DFT results

Compound & Symmetry & Functional & Result & expt. \\
\hline
Tm2FeAl3 & P63/mmc, no. 194 & DFT-r2SCAN & ρ 7.05 g/cm^3; energy relative to competing phases -11 meV per atom; DOS at EF 0.61 per eV per atom & - \\
Y2N & R-3m, no. 166 & DFT-r2SCAN & ρ 5.02 g/cm^3; energy relative to competing phases 78 meV per atom; E_coh 5.57 eV per atom; DOS at EF 0.34 per eV per atom & - \\
KAuGa & Pnma, no. 62 & DFT-r2SCAN & ρ 7.08 g/cm^3; energy relative to competing phases 83 meV per atom; E_coh 2.63 eV per atom; DOS at EF 0.57 per eV per atom & - \\
Ga3O3(PO4) & R3m, no. 160 & DFT-r2SCAN & ρ 4.81 g/cm^3; energy relative to competing phases -2 meV per atom; E_coh 5.10 eV per atom & density = 4.807 g/cm³ (single crystal, 293 K, X-ray density, single-crystal XRD) \\
Mo2Si & I4/mcm & DFT-r2SCAN & ρ 8.44 g/cm^3; energy relative to competing phases 61 meV per atom; E_coh 5.62 eV per atom; DOS at EF 0.72 per eV per atom & - \\
AlOF & Pnma, no. 62 & DFT-r2SCAN & ρ 3.41 g/cm^3; energy relative to competing phases 75 meV per atom; E_coh 5.92 eV per atom & - \\
La2Au2Ge3 & Cmcm, no. 63 & DFT-r2SCAN & ρ 9.42 g/cm^3; energy relative to competing phases 55 meV per atom; E_coh 4.55 eV per atom; DOS at EF 0.25 per eV per atom & - \\
Zn2GeS4 & I-42m, no. 121 & DFT-r2SCAN & ρ 3.70 g/cm^3; energy relative to competing phases 7 meV per atom; E_coh 3.39 eV per atom & - \\
cubic SrTiO3 & Pm-3m, no. 221 & DFT-r2SCAN & ρ 5.11 g/cm^3; energy relative to competing phases -46 meV per atom; E_coh 6.45 eV per atom & density = 5.13 g/cm³ (specific gravity) \\
Pb3V2O8 & R-3m & DFT-r2SCAN & ρ 7.49 g/cm^3; energy relative to competing phases 22 meV per atom; E_coh 5.17 eV per atom & - \\
Hf2ZnN & Cmcm, no. 63 & DFT-r2SCAN & ρ 12.11 g/cm^3; energy relative to competing phases 41 meV per atom; E_coh 5.84 eV per atom; DOS at EF 0.39 per eV per atom & - \\
Fe3Rh2Ga3 & R3m, no. 160 & DFT-r2SCAN & ρ 9.24 g/cm^3; energy relative to competing phases 127 meV per atom; E_coh 4.47 eV per atom; DOS at EF 0.61 per eV per atom & - \\
Ba2CuO2Se & P4/mmm, no. 123 & DFT-r2SCAN & ρ 6.18 g/cm^3; energy relative to competing phases 18 meV per atom; E_coh 4.72 eV per atom & - \\
MgZn4Se5 & P3m1, no. 156 & DFT-r2SCAN & ρ 4.82 g/cm^3; energy relative to competing phases 14 meV per atom; E_coh 2.99 eV per atom & - \\
Ba3ZnNb2O9 & P-3m1, no. 164 & DFT-r2SCAN & ρ 6.50 g/cm^3; energy relative to competing phases -24 meV per atom; E_coh 6.08 eV per atom & density = 6.511 g/cm³ (1:2 ordered hexagonal perovskite, theoretical density from lattice parameters) \\
Ti3GeO8 & P2/m, no. 10 & DFT-r2SCAN & ρ 4.70 g/cm^3; energy relative to competing phases 15 meV per atom; E_coh 6.32 eV per atom & - \\
V4C3 & Cmmm & DFT-r2SCAN & ρ 5.77 g/cm^3; energy relative to competing phases 64 meV per atom; E_coh 6.51 eV per atom; DOS at EF 0.61 per eV per atom & - \\
CdGa2SnAs4 & I-4, no. 82 & DFT-r2SCAN & ρ 5.49 g/cm^3; energy relative to competing phases 19 meV per atom; E_coh 2.99 eV per atom & - \\
YCu4Al2 & I4/mmm & DFT-r2SCAN & ρ 6.40 g/cm^3; energy relative to competing phases 19 meV per atom; E_coh 4.21 eV per atom; DOS at EF 0.37 per eV per atom & - \\
LiNi4Cd8 & I4/mmm & DFT-r2SCAN & ρ 8.30 g/cm^3; energy relative to competing phases 39 meV per atom; E_coh 2.25 eV per atom; DOS at EF 0.44 per eV per atom & - \\
Au3In & Pmmn, no. 59 & DFT-r2SCAN & ρ 15.93 g/cm^3; energy relative to competing phases 1 meV per atom; E_coh 3.31 eV per atom; DOS at EF 0.31 per eV per atom & - \\
Ge8Te7Se & R3m & r2SCAN+rVV10 & ρ 6.02 g/cm^3; energy relative to competing phases 37 meV per atom; E_coh 3.35 eV per atom & - \\
TaNbC2 & R-3m, no. 166 & DFT-r2SCAN & ρ 11.06 g/cm^3; energy relative to competing phases 18 meV per atom; E_coh 8.07 eV per atom; DOS at EF 0.33 per eV per atom & - \\
Y3Cu4Si4 & Immm, no. 71 & DFT-r2SCAN & ρ 5.71 g/cm^3; energy relative to competing phases 13 meV per atom; E_coh 4.91 eV per atom; DOS at EF 0.20 per eV per atom & - \\